r2SCAN+rVV10 predicts that one manganese atom on a free-standing graphene sheet with a single carbon vacancy (adsorption minimum, periodically repeated 71-atom sheet) has a work function of the atom-bearing side of 3.88 eV.